First-principles data

AgCuAl2 (space group Cmme) / HSE06 / density of states within about 0.2 eV of the Fermi level: 0.235 states/eV per atom
Sc2AgAl (space group P4/mmm) / HSE06 / density of states within about 0.2 eV of the Fermi level: 0.464 states/eV per atom / mean Fermi velocity: 4.981 10⁵ m/s
trigonal Mn6N (space group P-31m) / LDA / density of states within about 0.2 eV of the Fermi level: 1.036 states/eV per atom
WRh2Al (space group P4/mmm) / LDA / density of states within about 0.2 eV of the Fermi level: 0.299 states/eV per atom / mean Fermi velocity: 6.183 10⁵ m/s
trigonal TiPtTe4 (space group P-3m1) / r2SCAN+D3(BJ)-ATM / density of states within about 0.2 eV of the Fermi level: 0.410 states/eV per atom
trigonal Y2ZrN3 (space group P-3m1), pressurized to 12 GPa / PBEsol / density of states within about 0.2 eV of the Fermi level: 0.180 states/eV per atom
PtB (space group I4/mmm) / rev-vdW-DF2 / density of states within about 0.2 eV of the Fermi level: 0.096 states/eV per atom
Ti3NbAl2C2 (space group P3m1) / PBEsol / density of states within about 0.2 eV of the Fermi level: 0.367 states/eV per atom
trigonal Hf6N2O (space group P-31m), in the unit cell of Ti6N2O / r2SCAN+rVV10 / density of states within about 0.2 eV of the Fermi level: 0.560 states/eV per atom
HfPt5Al4 (space group P4/mmm) / LDA / density of states within about 0.2 eV of the Fermi level: 0.429 states/eV per atom
monoclinic La6As3P (space group Cm), uniaxial strain ε = +0.5% along [100] / r2SCAN / density of states within about 0.2 eV of the Fermi level: 0.738 states/eV per atom
orthorhombic Ta2NbAsP2 (space group Amm2), uniaxial strain ε = -1% along [001] / HSE06 / density of states within about 0.2 eV of the Fermi level: 0.132 states/eV per atom / energy relative to the unstrained cell: 1.088 meV/atom / uniaxial stress, positive in tension: -2.335 GPa
monoclinic HfZr2TiN2 (space group Pm) / MS1 / density of states within about 0.2 eV of the Fermi level: 0.456 states/eV per atom
tetragonal In4PN2Sb (space group P-4m2) / r2SCAN-L / density of states within about 0.2 eV of the Fermi level: 0.251 states/eV per atom
hexagonal FeGa2Si (space group P63/mmc), under biaxial strain of -3.6% in the (0001) plane, other dimensions fixed / vdW-DF3-opt1 / density of states within about 0.2 eV of the Fermi level: 0.401 states/eV per atom / energy relative to the unstrained cell: 46.87 meV/atom / mean in-plane stress, positive in tension: -16.34 GPa
HfInSe2 (space group R-3m) / PBEsol / density of states within about 0.2 eV of the Fermi level: 0.435 states/eV per atom / mean Fermi velocity: 5.974 10⁵ m/s / shear modulus (Hill average): 11.48 GPa / Young's modulus (Hill average): 31.24 GPa / elastic constant C11: 83.62 GPa / elastic constant C12: 22.98 GPa